Computed values

aqueous [TeO2(C2H4NO2)(OH)3]²⁻, octahedral, singlet, ligand bound by 1 amine N; ligand, in any protonation state: glycinate | ωB97M-V/SMD//B3LYP-D4 with no outer waters | Wiberg bond order of the Te–N(amine) bond 0.30 | smallest Wiberg bond order between Te and an oxo ligand 0.87 | maximum tellurium–oxo bond order (Wiberg) 0.90 | lowest Te–OH Wiberg bond index 0.51 | highest Wiberg bond index (WBI) between Te and a hydroxide ligand 0.57